Calculated properties

monoclinic W$_{3}$Ti$_{4}$MoSi$_{8}$ [#6], biaxial ε$_{∥}$ = +1.6%, (010) plane
functional: DFT (PBEsol)
mean atomic volume: 14.4 Å³ per atom